Simulation summary

At the TASK level, vacant O site near the boundary between non-crystalline HfO$_2$ and non-crystalline Al$_2$O$_3$ (1.7 Å into the amorphous HfO2 from interface 2, at a site bonded to 1 Al + 2 Hf) (remark: one site in one model; shallow levels aren't counted; includes a wider rearrangement of the stack; the carrier is trapped on other atoms nearby; a lower structure may be missing) shows a stable charge state q at E$_F$ = E$_V$ (amorphous HfO$_2$) of 2 e and a stable charge q with the Fermi energy at the amorphous HfO$_2$ conduction-band edge of -1 e.